GaAlSb2 in P-4m2, Mo on Al's site, an ordered alloy / r2SCAN+rVV10 with HSE06 band edges / E_ZPL (hole capture, initial charge 0) 0.67 eV / Franck–Condon relaxation energy on hole trapping by the 0 charge state 0.18 eV / mean phonon energy Eph for capture of a hole by the 0 charge state 16 meV / lower-bound Huang-Rhys factor for capture of a hole by the defect with charge 0 10.7 / classical energy barrier for hole capture by multiphonon emission at charge 0 0.35 eV / PL FWHM (300 K, hole capture, initial charge 0) 0.23 eV